{"compound": "amorphous InGaZnO4 cooled from the melt at 270 K/ps", "system": "Zn atom (bonded to 4 O; 3.38 Å from the defect) at an O vacancy holding one H (charge -1; as H on metal; the missing O was bonded to 2 In and 2 Ga; nearest metals Ga at 2.1 Å, In at 2.4 Å, Ga at 2.4 Å, In at 2.8 Å and In at 3.2 Å)", "method": "LAK on r²SCAN geometries", "remark": "such values missed their lab check; a learned potential made the glass; it may ionize in a larger cell; metals trap two of the electrons, and in HSE06 such forms are almost never as stable as charge +1; includes a lasting rearrangement of the glass", "C_Q(⁶⁷Zn) [MHz]": 16.5}